First-principles data

| Formula | Symmetry | Case | Functional | Remark | Formation enthalpy [eV] |
|---|---|---|---|---|---|
| Ba4PtAg2 | P-1 | v_{Ba}⁰ defect (next to 3 Ag and 2 Pt), 35-atom cell, from the pure elements | MACE-MPA-0 (machine-learned potential) | - | 1.97 |
| Ti2ZnGa | P4/mmm | v_{Zn}⁰ defect, 32-atom cell, from the pure elements | r2SCAN+D3(BJ)-ATM | - | 2.14 |
| Ta2VN3 | P-6m2 | neutral B interstitial, 24-atom cell, from the pure elements | PET-OMat-S (machine-learned potential) | - | 4.91 |
| Y3Zr2N4 | P-3m1 | v_{N}⁰ defect (site 1 of 2), 36-atom cell, from the pure elements | HSE | doubtful: it includes the strain energy of another functional's geometry | 4.05 |